{"formula": "tetragonal MnRh3Zn4", "sg": "P4/mmm", "case": "V(Rh)^0 defect (8-fold site), 32 atoms/cell", "xc": "r²SCAN+rVV10", "N(E) within ~0.4 eV of E_F [states/eV per atom]": 0.401, "spin polarization around the Fermi energy [%]": -19.30, "net spin magnetization integrated over the cell [Bohr magnetons]": 16.35, "maximum site-projected spin moment [Bohr magnetons]": 3.966}